Simulation summary

crystal; space group; method; result
Pd3IrTe8; C2/m; r2SCAN+rVV10; "perceptual lightness L* 85; a* (CIELAB colour) -1; yellowness (b*) 3; C* 3"
Ba3Mg2Zn4; C2/m; r²SCAN; bulk modulus 25 GPa
Ca5Ni15B4; P63/mmc, hexagonal; r²SCAN; "stiffness coefficient c11 216 GPa; stiffness coefficient c12 86.4 GPa; stiffness coefficient c13 81.4 GPa; stiffness coefficient c33 246 GPa; stiffness coefficient c44 56.2 GPa"
Ba3InRu2O9; P-3m1; r²SCAN; "Ru 4d orbital occupancy per atom 5.7; barycentre of the filled part of the Ru 4d band referenced to the Fermi energy -4.34 eV; O 2p orbital occupancy per atom 5.0; barycentre of the filled part of the O 2p band referenced to the Fermi energy -3.59 eV"